First-principles data

VNiO3 (space group P-1); r2SCAN+U; net magnetization: 0.00 μB/atom
AlCa2Si3 (space group Imm2); r2SCAN meta-GGA; C11: 53.2 GPa; C12: 46.6 GPa; C13: 47.1 GPa; C22: 119 GPa; C23: 34.5 GPa; C33: 177 GPa
CaHfZnSb3 (space group P21/m); r2SCAN+rVV10; mean atoms-in-molecules (AIM) basin volume for Ca: 14.9 Å³; mean atoms-in-molecules (AIM) basin volume for Hf: 15.9 Å³; mean atoms-in-molecules (AIM) basin volume for Zn: 16.6 Å³; mean atoms-in-molecules (AIM) basin volume for Sb: 36.5 Å³
Sr2CaLaSe4 (space group P2/m); r2SCAN+rVV10; lanthanum 5d occupation number per atom: 2.1; lanthanum 4f occupation number per atom: 0.2; occupied La 4f band center relative to the Fermi level: -3.38 eV; selenium 4p occupation number per atom: 5.1; occupied Se 4p band center relative to the Fermi level: -4.22 eV
LaNaFr2At6 (space group Fm-3m); r2SCAN+rVV10; ⟨q_Bader⟩(Fr): 0.85 e; ⟨q_Bader⟩(Na): 0.85 e; ⟨q_Bader⟩(La): 1.78 e; ⟨q_Bader⟩(At): -0.72 e
Ag8Cu (space group Immm); r2SCAN meta-GGA; nearest-neighbour spacing d(Ag–Ag): 2.70 Å; nearest-neighbour bond length d(Cu–Ag): 2.79 Å
ZnAl2Te2Se2 (space group P1); r2SCAN+rVV10; hole mass m_h at 19 degrees from [1−11]: 0.31 m0; valence-band hole effective mass at an angle of 5° to a: 1.5 m0; hole effective mass m_h* at 17° from the b* axis: 4.8 m0
C8H16Au2N8Ni (space group C2/m); r2SCAN+rVV10; absolute value of the spin moment μ_S at the Ni site (SOC included): 1.61 μB; total spin moment (SOC included): 2.00 μB per formula unit
ZnAu4Ag5 (space group P-1); r2SCAN meta-GGA; N_4d(E_F) of Ag in states/(eV·Ag atom): 0.043; N_5d(E_F) of Au in states/(eV·Au atom): 0.079; N_3d(E_F) of Zn in states/(eV·Zn atom): 0.005
In2Rh2Mg (space group P4/mbm); r2SCAN meta-GGA; average volume per atom: 17.9 Å³/atom
IrVGe (space group F-43m); r2SCAN meta-GGA; ∂E_g/∂p: -2.9 meV/GPa; calculated V(dE_g/dV): 0.59 eV; calculated volume deformation potential of the minimum direct band gap: -1.04 eV; bulk modulus (K): 205 GPa
Nb8Mo (space group I4/mmm); r2SCAN meta-GGA; reflectance at a wavelength of 450 nm: 59 %; reflectance at a wavelength of 550 nm: 56 %; reflectance at a wavelength of 633 nm: 57 %; reflectance at a wavelength of 650 nm: 58 %